First-principles data

Compound & Case & Theory & Remark & ²⁹Si Fermi contact term [MHz] & b(²⁹Si) (A∥ = a + 2b) [MHz] \\
\hline
Si & native silicon interstitial, charge +1, spin 1/2, about C3v symmetry, nucleus: Si with 4 Si at 2.35 to 2.37 Å, 4.49 Å from the atom with the most spin, mean of 3 alike & DD-PBE0 on HSE06 geometries & this charge is never the stable one; the isotropic part lacks core polarization & -59.1 & -2.14 \\